DFT results

Formula & Space group & Case & Method & Result \\
\hline
bixbyite lanthana & - & Li interstitial & DFT-r2SCAN & net atomic charge of Li from Bader analysis, defect charge state +1 0.87 e \\
calcium fluoride & Fm$\bar{3}$m, cubic & Li-on-Ca substitution & DFT-r2SCAN & net atomic charge of Li from Bader analysis, defect charge state +1 0.93 e; net atomic charge of Li from Bader analysis, defect charge state 0 0.94 e; net atomic charge of Li from Bader analysis, defect charge state -1 0.93 e \\
2H-tungsten diselenide & - & Li interstitial & r2SCAN+rVV10 & net atomic charge of Li from Bader analysis, defect charge state +1 0.89 e \\
LiF (100) surface & - & top Li atom (originally bonded to 5 F) carrying 1 NMe3, 1.18 nm² cell & r2SCAN+rVV10 & QTAIM charge of the Li atom 0.91 e; total Bader charge of the ligands 0.00 e; outward atomic displacement of Li 0.26 Å; minimum Li-surface bond length 2.02 Å; number of bonds still linking the Li atom to the surface 5 \\